| crystal | symmetry | method | ratio of the highest to the middle plasma frequency |
|---|---|---|---|
| monoclinic PdTa2Se6 | C2/m | r2SCAN+rVV10 | 2.8 |
| CuTh2Te6 | Pm | r2SCAN+rVV10 | 21.0 |